{"formula": "rhombohedral GaGeS", "sg": "R-3m", "xc": "r2SCAN+rVV10", "mean atoms-in-molecules (AIM) basin volume for Ga [Å³]": 15.3, "mean atoms-in-molecules (AIM) basin volume for Ge [Å³]": 21.4, "mean atoms-in-molecules (AIM) basin volume for S [Å³]": 29.7}